Within RPBE, a regular C-O bond near the interface of SiO2 on 4H-SiC(1-100) (0.4 Å into the amorphous SiO2 from interface 1, total charge 0, reaction: C-O + HF → C-F + H-O) (remark: one path at one site in one model; may include a change elsewhere in the stack; not checked against measurements) is found to have an initial-state energy relative to the isolated neutral site and gas-phase HF of 0.50 eV, a ΔE_TS vs. neutral site + HF(g) of 2.26 eV and a final-state energy on the reaction path, measured from the unreacted neutral site and isolated HF of 1.52 eV.